Simulation summary

a mean-field microkinetic model on rev-vdW-DF2 (worse than guessing on published processes) run on Ni(CH2CHCH2)2/Si2Cl6/H2 thermal ALD process for Ni2Si on Ni-terminated δ-Ni2Si(100) (indexed with b < a < c), doses: 10 Pa for 2 s then 100 Pa for 10 s then 100 Pa for 10 s, with 5 s purges (remark: this model missed its lab check; growth from the precursor alone may be false; the precursor already loosens a ligand as it lands; the model has no sink for the precursor's carbon, so any that stays limits growth; self-limited growth, off the film's composition) finished: net Ni GPC at 100 °C = 3.7 atoms/nm², net Si GPC at 100 °C = 0.040 atoms/nm²
a mean-field microkinetic model on optB88-vdW//rev-vdW-DF2 (worse than guessing on published processes) run on thermal ALD, film: NiSi, starting surface: NiSi(111), mixed Ni/Si termination, pulse sequence: Ni(PF3)4, SiH2Cl2, doses: 10 Pa for 2 s then 100 Pa for 10 s, with 5 s purges (remark: this model missed its lab check; no growth of NiSi; that may be false, as this functional puts deposition too far uphill; not yet steady) finished: net Ni GPC at 400 °C = 0.00 atoms/nm², net Si GPC at 400 °C = 0.0058 atoms/nm²
a mean-field microkinetic model on optB88-vdW//rev-vdW-DF2 (worse than guessing on published processes) run on thermal ALD of NiSi2 on Si-terminated NiSi2(111) from NiCp(NO), then SiH2Cl2, doses: 10 Pa for 2 s then 100 Pa for 10 s, with 5 s purges (remark: this model missed its lab check; growth from the precursor alone may be false; the model has no sink for the precursor's carbon, so any that stays limits growth; some by-products' volatility is assumed; saturation is unsure, as dense layers rebuild the surface; no growth of NiSi2, with solid SiO2 favoured; that may be false, as this functional puts deposition too far uphill; not yet steady) finished: net Ni GPC at 300 °C = 0.00 atoms/nm², net Si GPC at 300 °C = 0.13 atoms/nm²